Simulation summary

transition-state structure for vapor-phase formation of MoO₂(CH₂SiH₂CH₂SiH₂Br)Br from MoO₂Br₂ and cyclo-(CH₂SiH₂CH₂SiH₂), singlet path; second reactant: a molecular model of a carbosilane ring of two Si; surface modeled: a low-k organosilicate / ωB97X-D3(BJ) / breaking Mo–Br bond length 2.59 Å / bond order (Mayer) of the Mo–Br bond undergoing cleavage 0.73 / breaking Si–C bond length 2.31 Å / bond order (Mayer) of the Si–C bond undergoing cleavage 0.35 / length of the forming Mo–C bond 2.27 Å / Mayer bond order of the forming Mo-C bond 0.71